Simulation summary

Formula	Space group	Functional	Remark	Energy relative to the CuPt type structure [meV/atom]
CoPt	Pm-3m	LAK	doubtful: it includes the strain energy of another functional's geometry	6.92
FeNi	Pm$\bar{3}$m, #221	WC	doubtful: it includes the strain energy of another functional's geometry	91.82